Computed values

Formula & Space group & Method & Cell volume per atom [Å^3/atom] \\
\hline
NbRu₄TaTi₂ & P4/mmm & HSEsol+SOC & 14.6 \\